DFT results

monoclinic Y2C2Se in C2/c, monoclinic was studied in r2SCAN, where its average net Bader charge per Y atom equals 1.88 e, its average net Bader charge per C atom equals -1.15 e and its average net Bader charge per Se atom equals -1.46 e.

Within r2SCAN, monoclinic ordered PbZr0.75Ti0.25O3 in Pm, monoclinic is found to have an average net Bader charge per Pb atom of 1.38 e, an average net Bader charge per Zr atom of 2.66 e, an average net Bader charge per Ti atom of 2.31 e and an average net Bader charge per O atom of -1.32 e.